Calculated properties

Pd(111)/α-cristobalite-type SiO2(111) interface | r²SCAN+rVV10 | vertical distance across the interface 2.57 Å
Bi(0001) on LiCl(001) (rock salt structure) | r²SCAN+rVV10 | vertical distance across the interface 3.34 Å
Pb(001)/Pb-terminated PbTiO3(100) interface | r²SCAN+rVV10 | vertical distance across the interface 3.24 Å
In(101) on K-ended KMgF3(001) (cubic perovskite structure) | r²SCAN+rVV10 | vertical distance across the interface 3.08 Å
1L-ZrSe2 contacted by Bi(01-12) | r²SCAN+rVV10 | out-of-plane spacing between the 2D layer and the electrode 3.187 Å | sheet-induced vacuum level shift 1.088 eV
Pb(001)/LiF(001) interface | r²SCAN+rVV10 | vertical distance across the interface 3.31 Å
Sb(0001)/CaF2(110) interface | r²SCAN+rVV10 | vertical distance across the interface 3.02 Å
Al3Sc(111) on KBr(001) (rock salt structure) | r²SCAN+rVV10 | vertical distance across the interface 3.08 Å